ordered GaP0.8As0.2 (space group R3m); GFN1-xTB (tight binding); second-order elastic constant C44 33.51 GPa; Hill-averaged Poisson ratio 0.261; calculated Vickers hardness (empirical relation) 5.685 GPa; longitudinal wave velocity of the polycrystalline aggregate 5.403 km s⁻¹; transverse elastic wave velocity in the polycrystal 3.071 km s⁻¹; elastic Debye temperature θD 358.6 K
ordered Hf0.5Zr0.5N (space group P-3m1); SevenNet-0 (machine-learned potential); second-order elastic constant C44 100.5 GPa; Hill-averaged Poisson ratio 0.320; longitudinal wave velocity of the polycrystalline aggregate 6.241 km s⁻¹; transverse elastic wave velocity in the polycrystal 3.211 km s⁻¹; elastic Debye temperature θD 467.8 K
MgZn5O6 (space group P3m1); MACE-MPA-0 (machine-learned potential); second-order elastic constant C44 36.81 GPa; Hill-averaged Poisson ratio 0.356; longitudinal wave velocity of the polycrystalline aggregate 6.072 km s⁻¹; transverse elastic wave velocity in the polycrystal 2.872 km s⁻¹; elastic Debye temperature θD 415.9 K
TiWAl6 (space group P4/mmm); PET-OMat-S (machine-learned potential); second-order elastic constant C44 91.45 GPa; Hill-averaged Poisson ratio 0.228; longitudinal wave velocity of the polycrystalline aggregate 6.572 km s⁻¹; transverse elastic wave velocity in the polycrystal 3.902 km s⁻¹; elastic Debye temperature θD 516.8 K
AuIn (space group P4/mmm), initial symmetry P4/mmm; r2SCAN+rVV10; second-order elastic constant C44 16.66 GPa
InGa2P3 (space group I-4m2), lattice parameters set to InGa2As3 values; PET-OMat-S (machine-learned potential); second-order elastic constant C44 42.65 GPa; Hill-averaged Poisson ratio 0.123; longitudinal wave velocity of the polycrystalline aggregate 4.706 km s⁻¹; transverse elastic wave velocity in the polycrystal 3.087 km s⁻¹; elastic Debye temperature θD 341.1 K
ordered AlSe0.75S0.25 (space group P3m1); PET-OMAD-S+D3(BJ) (machine-learned potential); second-order elastic constant C44 14.23 GPa; Hill-averaged Poisson ratio 0.254
CsCl-type LaZn; PBE; second-order elastic constant C44 34.85 GPa; Drude plasma energy ħω_p averaged over directions 4.666 eV; ⟨ρλ⟩ (orientational average) 11.70 10⁻¹⁶ Ω m²; Hill-averaged Poisson ratio 0.271; longitudinal wave velocity of the polycrystalline aggregate 3.574 km s⁻¹; transverse elastic wave velocity in the polycrystal 2.004 km s⁻¹
Nb3Ti2N5 (space group I4/mmm); PET-OMat-S (machine-learned potential); second-order elastic constant C44 69.05 GPa; Hill-averaged Poisson ratio 0.314; longitudinal wave velocity of the polycrystalline aggregate 7.926 km s⁻¹; transverse elastic wave velocity in the polycrystal 4.130 km s⁻¹; elastic Debye temperature θD 627.7 K
In2AlPSb2 (space group P3m1); PBE+D4; second-order elastic constant C44 21.17 GPa
infinite-layer SrCuO2; CHGNet 0.3.0 (machine-learned potential); second-order elastic constant C44 40.58 GPa; Hill-averaged Poisson ratio 0.286; longitudinal wave velocity of the polycrystalline aggregate 5.587 km s⁻¹; transverse elastic wave velocity in the polycrystal 3.057 km s⁻¹; elastic Debye temperature θD 425.5 K
HfNb2N3 (space group P4/mmm); PET-OMAD-S (machine-learned potential); second-order elastic constant C44 107.4 GPa; Hill-averaged Poisson ratio 0.274; longitudinal wave velocity of the polycrystalline aggregate 6.766 km s⁻¹; transverse elastic wave velocity in the polycrystal 3.773 km s⁻¹; elastic Debye temperature θD 565.3 K
Ti2NbW3Al10 (space group P4mm); PET-OMAD-S (machine-learned potential); second-order elastic constant C44 93.99 GPa; Hill-averaged Poisson ratio 0.322
WMo3N4 (space group P-6m2); MACE-MPA-0 (machine-learned potential); second-order elastic constant C44 195.0 GPa
Pb3HfTi2O9 (space group P-3m1); MACE-MPA-0 (machine-learned potential); second-order elastic constant C44 72.14 GPa; Hill-averaged Poisson ratio 0.251; longitudinal wave velocity of the polycrystalline aggregate 5.157 km s⁻¹; transverse elastic wave velocity in the polycrystal 2.974 km s⁻¹; elastic Debye temperature θD 415.1 K
Sn3S2Se (space group P-3m1); LDA; second-order elastic constant C44 56.23 GPa; Hill-averaged Poisson ratio 0.264; longitudinal wave velocity of the polycrystalline aggregate 4.417 km s⁻¹; transverse elastic wave velocity in the polycrystal 2.500 km s⁻¹; elastic Debye temperature θD 285.1 K
Fe6Zn2BN (space group P4/mmm); MACE-MPA-0 (machine-learned potential); second-order elastic constant C44 71.95 GPa
AlGa3SbP3 (space group R3m); PET-OMAD-S (machine-learned potential); second-order elastic constant C44 34.62 GPa; Hill-averaged Poisson ratio 0.263; calculated Vickers hardness (empirical relation) 5.974 GPa; longitudinal wave velocity of the polycrystalline aggregate 5.390 km s⁻¹; transverse elastic wave velocity in the polycrystal 3.057 km s⁻¹; elastic Debye temperature θD 360.6 K
MnFeCo6 (space group P4/mmm); PET-OMat-S (machine-learned potential); second-order elastic constant C44 126.5 GPa
Ga3ScO6 (space group R3); GFN1-xTB (tight binding); second-order elastic constant C44 34.37 GPa; Hill-averaged Poisson ratio 0.344; longitudinal wave velocity of the polycrystalline aggregate 5.678 km s⁻¹; transverse elastic wave velocity in the polycrystal 2.771 km s⁻¹; elastic Debye temperature θD 429.0 K
Hf3CN2 (space group P-3m1); PET-OMAD-S (machine-learned potential); second-order elastic constant C44 193.8 GPa; Hill-averaged Poisson ratio 0.231; longitudinal wave velocity of the polycrystalline aggregate 5.880 km s⁻¹; transverse elastic wave velocity in the polycrystal 3.477 km s⁻¹; elastic Debye temperature θD 505.5 K
Sr2Co5Cd5 (space group P-6m2); SevenNet-l3i5 (machine-learned potential); second-order elastic constant C44 20.58 GPa
ZrCrN2 (space group P4/mmm); PET-OMat-S (machine-learned potential); second-order elastic constant C44 101.2 GPa; Hill-averaged Poisson ratio 0.242; longitudinal wave velocity of the polycrystalline aggregate 7.526 km s⁻¹; transverse elastic wave velocity in the polycrystal 4.391 km s⁻¹; elastic Debye temperature θD 653.8 K
Cu2Co5Ni (space group P4/mmm); EAM (force field); second-order elastic constant C44 99.16 GPa; Hill-averaged Poisson ratio 0.322; longitudinal wave velocity of the polycrystalline aggregate 5.287 km s⁻¹; transverse elastic wave velocity in the polycrystal 2.708 km s⁻¹; elastic Debye temperature θD 402.8 K